{"compound": "C2H6Cd", "space_group": "P21/c", "method": "r²SCAN+rVV10 shifted to the HSE06 gap", "refractive index at long wavelengths": 1.80, "electronic permittivity": 3.22, "refractive index at 589 nm": 1.84, "birefringence at long wavelengths": 0.142, "birefringence at 589 nm": 0.168, "Abbe number": 24}
{"compound": "RbSbSe2", "space_group": "P-1, triclinic", "method": "r²SCAN+rVV10", "calculated least direct gap [eV]": 1.81, "calculated band gap with spin-orbit coupling [eV]": 1.68}
{"compound": "NpNiSi3", "space_group": "I4mm", "method": "r2SCAN", "field gradient Vzz (Ni) [×10²¹ V/m²]": -0.96, "field gradient's asymmetry (Ni)": 0.05, "quadrupole coupling size (Ni) [MHz]": 3.76, "highest NQR line (Ni) [MHz]": 1.88}
{"compound": "Zr3Nb3Ru10B4", "space_group": "Amm2", "method": "r2SCAN", "states at the Fermi level per eV per atom of its element (Zr 4d)": 0.17, "states at the Fermi level per eV per atom of its element (Nb 4d)": 0.33, "states at the Fermi level per eV per atom of its element (Ru 4d)": 0.18, "states at the Fermi level per eV per atom of its element (B 2p)": 0.10}
{"compound": "AgSn2Bi", "space_group": "P4/mmm", "method": "r²SCAN+rVV10", "states at the Fermi level per eV per atom of its element (Ag 4d)": 0.064, "states at the Fermi level per eV per atom of its element (Sn 5s)": 0.087, "states at the Fermi level per eV per atom of its element (Sn 5p)": 0.49, "states at the Fermi level per eV per atom of its element (Bi 6s)": 0.024, "states at the Fermi level per eV per atom of its element (Bi 6p)": 0.71}
{"compound": "Cu3Ir2Zn3", "space_group": "Pmmm, orthorhombic", "method": "r2SCAN", "states at Fermi level with spin-orbit coupling [per eV per atom]": 0.26, "cohesive energy with spin-orbit coupling [eV/atom]": 3.77}
{"compound": "GeNi6Zn2", "space_group": "P-62m, hexagonal", "method": "r2SCAN", "mean Bader charge (Ni) [e]": -0.10, "mean Bader charge (Zn) [e]": 0.22, "mean Bader charge (Ge) [e]": 0.13}
{"compound": "BeBiF6K", "space_group": "P2_1/m, monoclinic", "method": "r²SCAN shifted to the HSE06 gap", "refractive index at 589 nm (perpendicular to the ab plane)": 1.58, "refractive index at 589 nm (along a)": 1.59, "refractive index at 589 nm (along b)": 1.60}
{"compound": "ScRh2Ga3", "space_group": "Cmcm", "method": "r2SCAN", "resistivity times mean free path along worst axis [×10⁻¹⁶ Ω m²]": 21.9}
{"compound": "Fe7Ga3", "space_group": "C2/m, monoclinic", "method": "r2SCAN", "elastic constant (C46) [GPa]": 0.1}
{"compound": "La5Si2", "space_group": "C2/c", "method": "r2SCAN", "formation energy [eV/atom]": -0.50}
{"compound": "SrY2TiN4", "space_group": "Cmcm", "method": "r2SCAN", "mean electron effective mass [m_e]": 0.48}
{"compound": "Mn2O12S3", "space_group": "P2_1/c, monoclinic", "method": "r²SCAN+U", "mean Bader charge (Mn) [e]": 1.99, "mean Bader charge (S) [e]": 4.12, "mean Bader charge (O) [e]": -1.36}
{"compound": "GePd2Zr", "space_group": "Cmcm, orthorhombic", "method": "HSE06", "calculated band gap [eV]": 0.00}
{"compound": "CdLa2Rh2", "space_group": "P4/mbm, tetragonal", "method": "r2SCAN", "mean Bader charge (La) [e]": 1.36, "mean Bader charge (Rh) [e]": -1.20, "mean Bader charge (Cd) [e]": -0.31}
{"compound": "O2Se2SnSr2", "space_group": "C2/m, monoclinic", "method": "r²SCAN shifted to the HSE06 gap", "onset of direct absorption at 1 per μm [eV]": 3.11, "calculated onset above band gap [eV]": 0.38, "onset of direct absorption at 10 per μm [eV]": 3.49, "direct absorption at 589 nm [per μm]": 0.00, "efficiency of an ideal solar cell 0.5 μm thick by direct absorption [%]": 3.7}